Computed values

## LaGeBO5 (P31)
HSE06, on the structure from r2SCAN, of the electrons alone, at long wavelengths results
refractive index from the HSE06 hybrid functional: 1.817
birefringence Δn calculated with HSE06: 0.036
experiment: LaGeBO5 (phase not stated): refractive index = 1.8504 (single crystal, at 404.7 nm, in the basal plane, 296 K, undoped)

## BaSnSi3O9 (P-6c2)
HSE06, on the structure from r2SCANh, of the electrons alone, at long wavelengths results
refractive index from the HSE06 hybrid functional: 1.637
birefringence Δn calculated with HSE06: 0.019
experiment: refractive index = 1.685 (pabstite, at 589 nm, in the basal plane)